Simulation summary

When a sheet of Ag2RuBr6 (space group R-3) (2 layers) is calculated with r²SCAN+D3(BJ), the net spin moment is 0.2 μ_B/atom.
We ran HSE on hexagonal LaH₃O₃(0001) (7.6 Å thick layer) and found that its calculated energy band gap is 5.6 eV.
We ran r²SCAN on the (0001) surface of C40 TaGe2 (space group P6422) (9.0 Å film) and found that its specific surface energy is 1.8 J m⁻².
When cadmium incorporated on the silver sublattice in Ag2 Al7 La2 Sr1 (space group #12) (site fraction 1/6) is calculated with r²SCAN, the density of states within about 0.4 eV of the Fermi energy is 0.388 states/eV per atom.
We ran rSCAN on ordered Ga₀.₂Al₀.₈N(100) (space group #82) (10.4 Å thick layer) and found that its electron affinity χ is 4.9 eV.
When Br6 K1 Mg1 Sb1 (space group #149) is calculated with r²SCAN, the second-order elastic constant C44 is 6.57 GPa, the Poisson's ratio ν_H in the Hill approximation is 0.313, the longitudinal sound velocity v_l (polycrystalline) is 2.550 km s⁻¹, the isotropic aggregate V_S is 1.330 km s⁻¹ and the θ_D from the mean sound velocity is 135.7 K.
We ran SevenNet-l3i5 (machine-learned potential) on the (100) surface of Rh2ZnIn2 (space group P4/mbm) (9.8 Å film) and found that its specific surface energy is 1.4 J m⁻².
We ran evGW0@PBEsol on Ir1 S1 Sb1(100) (space group #29) (6.0 Å thick layer) and found that its calculated E_g (direct) is 1.175 eV.
We ran PET-OMat-S (machine-learned potential) on Al4 Pd9 Pt1 (space group #1) (intermediate pair configuration) and found that its pairwise interaction energy ΔE_int (positive = repulsive) is -0.023 eV.
When ordered Al₀.₅In₁.₅O₃ (space group #44) is calculated with GGA-PBEsol, the average electron effective mass is 0.19 m_0.
We ran r²SCAN+D4 on the neutral nitrogen self-interstitial in zinc-blende gallium(III) nitride (space group #216) (gallium-rich, 32 atoms/cell) (remark: doubtful: it includes the strain energy of another functional's geometry) and found that its defect formation enthalpy ΔH_f is 6.4 eV.
We ran PET-OMat-S (machine-learned potential) on the (001) surface of wolframite-type MgWO4 (space group P2/c) (7.4 Å film) and found that its specific surface energy is 1.3 J m⁻².
When ordered Co₂FeSi₀.₇₅Ge₀.₂₅ (space group #221) is calculated with OFR2 (remark: doubtful: it includes the strain energy of another functional's geometry), the Co₂FeSi–Co₂FeGe mixing energy (Fm-3m endmembers as reference) is 1.797 meV atom⁻¹.
We ran PET-MAD-S 1.6 (machine-learned potential) on Bi1 F6 Fr2(10-11) (space group #164) (7.6 Å thick layer) and found that its specific surface energy is 0.4 J m⁻².
We ran r²SCAN on the (001) surface of BaPt4In6 (space group I-42m) (14.9 Å film) and found that its calculated energy band gap is 0.0 eV.
We ran r²SCAN on the (0001) face of PuCl₃ (plutonium trichloride) (space group #176) (8.3 Å thick layer) (remark: doubtful) and found that its density of states within about 0.2 eV of the Fermi energy is 1.262 states/eV per atom and its degree of spin polarisation around E_F is 100 %.
We ran WC on Au4 Bi1 In7 (space group #215) and found that its density of states within about 0.4 eV of the Fermi energy is 0.348 states/eV per atom.
We ran r²SCAN on a 2D sheet of As2 F12 Zn1 (space group #2) (1L) and found that its electron affinity χ is 6.0 eV.
We ran MACE-MPA-0 (machine-learned potential) on Cu2 Ga1 La2 (space group #71) (remark: doubtful: it relaxed to a cell whose proportions differ from the given one's by over 8%) and found that its shear modulus (VRH average) is 16.35 GPa, its polycrystalline Young's modulus (Hill) is 44.35 GPa, its Poisson's ratio ν_H in the Hill approximation is 0.356, its longitudinal sound velocity v_l (polycrystalline) is 3.221 km s⁻¹, its isotropic aggregate V_S is 1.522 km s⁻¹ and its θ_D from the mean sound velocity is 181.0 K.
When neutral oxygen at an interstitial site in ordered AgSn₁.₅Ge₀.₅Te₃ (space group #2) (calculated in a cell of 36 atoms) is calculated with r²SCAN, the density of states within about 0.4 eV of the Fermi energy is 0.319 states/eV per atom.
When the (100) surface of Sr2GaSbP (space group P21/m) (7.0 Å film) is calculated with r²SCAN (remark: doubtful), the work function is 2.8 eV.
When lead incorporated on the antimony sublattice (next to 2 Y and 4 Zr) in Sb3 Y2 Zr1 (space group #139) (site fraction 1/15) is calculated with r²SCAN, the density of states within about 0.4 eV of the Fermi energy is 0.354 states/eV per atom.
When As2 Bi1 Ni2 Sb1 (space group #4) is calculated with PET-OMat-S (machine-learned potential), the ΔH_f is -0.1 eV/atom.
We ran MACE-MPA-0 (machine-learned potential) on F6 Mg1 Mn2 (space group #148) and found that its incompressibility is 43 GPa.
We ran r²SCAN on Al10 Cu2 Pt3 (space group #139) and found that its density of states within about 0.4 eV of the Fermi energy is 0.345 states/eV per atom.
When Ag1 Co1 Cu2 (space group #160) is calculated with r²SCAN, the a-axis lattice constant is 2.634 Å, the cell length c is 25.92 Å, the crystal density is 9.400 g cm⁻³, the mean distance to the closest neighbouring atom is 2.549 Å and the shortest interatomic distance is 2.514 Å.
We ran rVV10 on a sheet of W3Mo2S10 (space group Cm) (2 layers) (remark: doubtful) and found that its electron affinity χ is 4.3 eV.
We ran GGA-PBEsol on a neutral indium antisite on the platinum site (site 3 of 3) in In2 P1 Pt8 (space group #123) (33-atom cell, μ_i = μ_i(pure element)) and found that its defect formation enthalpy ΔH_f is 0.7 eV.
When Ag1 Ba1 Mg1 (space group #139) is calculated with N12, the calculated energy band gap is 0.0 eV.
We ran r²SCAN on Fe1 Ti4 Zn1 (space group #123) and found that its density of states within about 0.2 eV of the Fermi energy is 0.608 states/eV per atom.
We ran GGA-PBEsol on a (010) surface slab of Ca1 Pb2 Te3 (thickness: approx. 10 Å) and found that its calculated energy band gap is 1.0 eV.
We ran optB88-vdW on the (010) surface of Ba3Au4Cu2 (space group C2/m) (9.2 Å film) and found that its work function is 2.5 eV.